- Zr2VSe6, sheet: DFT-LDA mean nearest-neighbour (NN) spacing 2.532 Å, vertical height h between the lowest and highest atoms 3.157 Å, unit-cell edge length a 6.152 Å, average distance from the V site to its 6 nearest neighbors 2.504 Å
- TaSn2S6 in No. 164, on the lattice of TaSn2Se6: PBE+D3(BJ) mean nearest-neighbour (NN) spacing 2.582 Å, average distance from the S site to its 3 nearest neighbors 2.582 Å
- CoNi4Si10 in R-3m, +2.4% biaxial strain in the (0001) plane, other dimensions held: DFT-LDA mean nearest-neighbour (NN) spacing 2.318 Å, shortest center-to-vertex distance in the Ni coordination polyhedron 2.315 Å, d_max from Ni to its first coordination shell 2.374 Å
- SnPbSi2Ge4 in No. 82, +2% biaxial strain in the (001) plane, other dimensions held: r2SCAN meta-GGA mean nearest-neighbour (NN) spacing 2.510 Å, shortest center-to-vertex distance in the Si coordination polyhedron 2.440 Å, d_max from Si to its first coordination shell 2.450 Å
- Ba2ZrSnO6 in No. 47, on the lattice of Ba2TiSnO6: DFT (PBE) mean nearest-neighbour (NN) spacing 2.216 Å, average distance from the Zr site to its 5 nearest neighbors 2.060 Å
- TiMo2Si2C5 in R3m, +4.5% uniaxial strain along [1-100], other dimensions held: DFT (PBE) mean nearest-neighbour (NN) spacing 1.967 Å, shortest center-to-vertex distance in the Ti coordination polyhedron 2.006 Å, d_max from Ti to its first coordination shell 2.145 Å
- Pb2CaMoO6 in Fm-3m, on the lattice of Ba2CaMoO6: r2SCAN meta-GGA mean nearest-neighbour (NN) spacing 2.169 Å, average distance from the Pb site to its 12 nearest neighbors 2.976 Å
- cubic K2SiF6 in Fm-3m, +1.6% uniaxial strain along [001], other dimensions held: DFT (PBE) mean nearest-neighbour (NN) spacing 1.993 Å, shortest center-to-vertex distance in the Si coordination polyhedron 1.720 Å, d_max from Si to its first coordination shell 1.723 Å
- RbC8 in No. 191, +3% biaxial strain in the (0001) plane, other dimensions held: DFT (PBE) mean nearest-neighbour (NN) spacing 1.676 Å, shortest center-to-vertex distance in the Rb coordination polyhedron 3.270 Å, d_max from Rb to its first coordination shell 3.270 Å
- K3Au3Sb2 in No. 166, +1.5% uniaxial strain along [0001], other dimensions held: DFT (PBE) mean nearest-neighbour (NN) spacing 3.090 Å, shortest center-to-vertex distance in the Au coordination polyhedron 2.701 Å, d_max from Au to its first coordination shell 2.701 Å
- TiNbCo4 in No. 166, +0.75% shear strain between [1-100] and [0001]: r2SCAN meta-GGA mean nearest-neighbour (NN) spacing 2.439 Å, shortest center-to-vertex distance in the Nb coordination polyhedron 2.690 Å, d_max from Nb to its first coordination shell 2.950 Å
- Fe in Fm-3m, +1.6% biaxial strain in the (001) plane, other dimensions held: DFT (PBEsol) (remark: doubtful) mean nearest-neighbour (NN) spacing 2.425 Å, shortest center-to-vertex distance in the Fe coordination polyhedron 2.425 Å, d_max from Fe to its first coordination shell 2.444 Å
- GaAlSe3 in No. 12, on the lattice of GaAlS3: r2SCAN meta-GGA mean nearest-neighbour (NN) spacing 2.332 Å, mean radius of the first coordination shell around the selenium site 2.394 Å
- Ag5NiSn2 in No. 25, +2% uniaxial strain along [100], other dimensions held: DFT-LDA mean nearest-neighbour (NN) spacing 2.787 Å, shortest center-to-vertex distance in the Ni coordination polyhedron 2.720 Å, d_max from Ni to its first coordination shell 2.948 Å
- TiN in No. 225, on the lattice of ZrN: DFT (PBE) mean nearest-neighbour (NN) spacing 2.298 Å, average distance from the Ti site to its 6 nearest neighbors 2.298 Å
- Se in No. 152, +3% shear strain between [11-20] and [1-100]: PBE+D3(BJ) mean nearest-neighbour (NN) spacing 2.441 Å, shortest center-to-vertex distance in the Se coordination polyhedron 2.439 Å, d_max from Se to its first coordination shell 2.449 Å